First-principles data

- ZnCuIr4Sn4 in C2/m: r2SCAN meta-GGA mean nearest-neighbour (NN) distance of zinc for a coordination number of 6 2.668 Å, mean nearest-neighbour (NN) distance of copper for a coordination number of 6 2.671 Å
- ZnInF5 in C2/c: HSE06 hybrid DFT mean nearest-neighbour (NN) distance of zinc for a coordination number of 6 2.028 Å
- Zn5NiV4O16 in C2/m: HSE06 hybrid DFT mean nearest-neighbour (NN) distance of zinc for a coordination number of 6 2.108 Å, mean nearest-neighbour (NN) distance of nickel for a coordination number of 6 2.085 Å
- ordered Zn0.5Cd0.5O2 in P21/c: HSE06 hybrid DFT mean nearest-neighbour (NN) distance of zinc for a coordination number of 6 2.146 Å, mean nearest-neighbour (NN) distance of cadmium for a coordination number of 6 2.283 Å